## Li3TbY2Se6 (space group C2/m)
DFT-r2SCAN results
energy separation between the two highest valence bands: 0.05 eV

## Pa₂I₈Cl (space group C2/m)
r2SCAN+rVV10 results
site-resolved magnetic moment (Pa): 0.49 μ_B

## HfLi₂Rb₂S₄ (space group C2/m)
DFT-r2SCAN results
m_h* (∥ b): 0.40 mₑ
hole effective mass along a: 1.5 mₑ

## Pd3In2Sb (space group Cmcm)
DFT-r2SCAN results
450 nm reflectance: 56 %
550 nm reflectance: 59 %
633 nm reflectance: 62 %
650 nm reflectance: 62 %